Calculated properties

r²SCAN run on amorphous InGaZnO4 (cooled at 3 K/ps), O atom (neighbours Zn at 1.96 Å (which has 4 O), In at 2.04 Å (4 O), In at 2.13 Å (6 O), Zn at 2.15 Å (3 O); 2.62 Å from the defect) at an O vacancy (charge 0; the missing O was bonded to 1 In, 1 Ga and 2 Zn; nearest metals Zn at 1.7 Å, Ga at 1.8 Å, Zn at 2.3 Å, In at 2.4 Å and Zn at 2.9 Å) (remark: not checked against measurements; a learned potential made the glass; with the core hole its sign may differ) finished: initial-state chemical shift of the O 1s binding energy from its mean in the defect-free film = 0.57 eV, initial-state O 1s core-level shift (CLS) from the same atom's binding energy in the pristine structure = 1.04 eV